{"formula": "ordered Cd0.8Hg0.2S", "sg": "I-4m2", "xc": "hybrid DFT (HSE06)", "atomic volume [Å^3/atom]": 25.6}
{"formula": "Pb2GaNbO6", "sg": "I4/m", "xc": "MACE-MPA-0+D3(BJ) (machine-learned potential)", "atomic volume [Å^3/atom]": 12.8}